Calculated properties

According to HLE17, GeO₃Ti in P2₁/m, #11 (remark: doubtful) has a me* of 1.89 mₑ. At the DFT-HSE06 level, MgPb₄SSe₄ in R3m, #160 shows a me* of 0.67 mₑ.